Computed values

| Crystal | Method | Remark | Result |
|---|---|---|---|
| P63/mcm Zr5Al3C(0001) on I222 Ag2BaSnS4(100) | r²SCAN+rVV10 with HSE06 band edges | this method failed a lab check: a barrier's change between two metals on one substrate | n-SBH 0.806 eV; p-SBH 0.515 eV |
| orthorhombic Au2O3(100) on top of rhombohedral YOF(0001) | r²SCAN+rVV10 | - | ideal work of separation (W_sep) 0.390 J/m^2; shortest nearest-neighbour distance across the interface 2.58 Å; interface dipole potential 0.231 eV |
| BiOBr on SnS2 | r²SCAN+rVV10 with HSE06 band edges | - | CBO (top layer − the bottom layer) 0.0579 eV |
| 1L-WSeS/1L-WSSe | r²SCAN+rVV10 with HSE06 band edges | - | CBO (top layer − the bottom layer) -0.659 eV |
| trigonal BaMg2As2(0001) on top of hexagonal MoTe2(0001) | r²SCAN+rVV10 | - | ideal work of separation (W_sep) 0.390 J/m^2; shortest nearest-neighbour distance across the interface 3.12 Å; interface dipole potential -0.0513 eV |
| CrTa on amorphous ZrO2 | r2SCAN | a learned potential made the glass; this method failed a lab check: effective work function on HfO₂ | effective work function 3.97 eV |
| P21/m V2O5(001) on Fm-3m PbF2(111) | r²SCAN+rVV10 with HSE06 band edges | - | VBO (film − the substrate) -1.79 eV; CBO (film − the substrate) -4.39 eV |
| cubic MgO(100) on top of tetragonal MnO2(100) | r²SCAN+rVV10 | - | ideal work of separation (W_sep) 0.847 J/m^2; shortest nearest-neighbour distance across the interface 2.15 Å; interface dipole potential -1.63 eV |
| cubic Pt(100) on top of tetragonal Ba3In2O6(001) | r²SCAN+rVV10 | - | shortest nearest-neighbour distance across the interface 2.10 Å; interface dipole potential 2.81 eV |
| P63/mmc MoS2(0001) on Cmce KO(111) | r²SCAN+rVV10 | - | ideal work of separation (W_sep) 0.355 J/m^2; shortest nearest-neighbour distance across the interface 3.12 Å; interface dipole potential 2.50 eV |
| rhombohedral Ga2O3(01-12) on top of monoclinic BiVO4(010) | r²SCAN+rVV10 | - | ideal work of separation (W_sep) 1.84 J/m^2; shortest nearest-neighbour distance across the interface 1.96 Å; interface dipole potential -0.673 eV |
| junction between In0.25Ga0.75As and GaAs0.875Sb0.125, pseudomorphic on GaAs(001) | HSE06 + spin-orbit coupling | - | CBO (second layer − the first layer) 0.209 eV; VBO (first layer − the second layer) -0.102 eV; computed band gap of the first layer 0.950 eV; computed band gap of the second layer 1.06 eV |
| cubic GaN(110) on top of cubic SrN2O6(110) | r²SCAN+rVV10 | - | ideal work of separation (W_sep) 0.642 J/m^2; shortest nearest-neighbour distance across the interface 2.12 Å; interface dipole potential 0.451 eV |
| orthorhombic SiSe2(010)/cubic ZrO2(110) heterointerface | r²SCAN+rVV10 with HSE06 band edges | - | VBO (film − the substrate) -0.0993 eV; CBO (film − the substrate) -2.44 eV |
| tetragonal SnO2(100) on top of monoclinic LuNbO4(110) | r²SCAN+rVV10 | - | ideal work of separation (W_sep) 1.45 J/m^2; shortest nearest-neighbour distance across the interface 2.06 Å; interface dipole potential 1.79 eV |
| 1L-CaI2/1L-PtSSe | r²SCAN+rVV10 with HSE06 band edges | - | CBO (top layer − the bottom layer) 1.44 eV |